DFT (r2SCAN) run on HfPd2In (space group No. 123), under +1.6% of biaxial strain in the (001) plane (on the ordered crystal's own axes) finished: average DOS within approximately ±0.4 eV of the Fermi level = 0.475 states/eV per atom
DFT (PBEsol) run on Ir3WO8 (space group Immm) finished: formation energy from the elements = -1.2 eV per atom
MACE-MPA-0 (machine-learned potential) run on Sc2ZrO (space group No. 65) finished: formation energy from the elements = -1.5 eV per atom
r2SCAN+SOC run on VPdS2 (space group No. 187), neutral vacant vanadium site, 36-atom cell, from the pure elements (remark: doubtful: it includes the strain energy of another functional's geometry) finished: E_f = 4.5 eV
DFT (PBEsol) run on InMnI3, (110)-oriented slab, about 8 Å thick (on the ordered crystal's own axes) (remark: not the ground state) finished: VBM depth below vacuum = 5.7 eV
DFT (r2SCAN) run on InGaAl3P5 (space group No. 8), neutral interstitial In, 30-atom cell, from the pure elements finished: E_f = 4.9 eV
DFT (PBEsol) run on CsNaTe (100) (space group No. 129), 5.2 Å film finished: calculated band gap Eg = 1.7 eV
hybrid DFT (HSE06) run on SrCaAg2O4 (space group P-1) finished: formation energy from the elements = -1.5 eV per atom
hybrid DFT (HSE06) run on Y6AlTe2 (10-10) (space group No. 189), 7.1 Å film finished: vacuum work function = 2.9 eV
DFT (LDA) run on Sc2NiGa (space group P4/mmm), (110) surface, 6.8 Å film finished: calculated band gap Eg = 0.0 eV
DFT (PBEsol) run on FeCo4Ni3 (11-20) (space group No. 160), 6.1 Å film finished: surface energy σ = 2.8 J/m2
DFT (PBEsol) run on VCo (space group Pm-3m) finished: average DOS within approximately ±0.4 eV of the Fermi level = 1.220 states/eV per atom, spin polarization P close to the Fermi level = 44.52 %, largest on-site spin moment = 1.215 μ_B